DFT results

Calculations on a C atom (bonded to O and 2 C, and to O of the surface) of intact adsorbed hexafluoroacetylacetone (enol) on Ir(111), with a quarter layer of O in fcc hollows (2×2) (coverage 0.98 per nm²) with r²SCAN+rVV10 (remark: a bond of the surface opens) yield a bond length d(C-O) of 1.49 angstrom, a bond length d(C-C) of 1.55 angstrom, a C–O(surf) bond length of 1.33 angstrom and a Δz above the uppermost heavy atom of the adsorbate-free surface of 1.3 angstrom.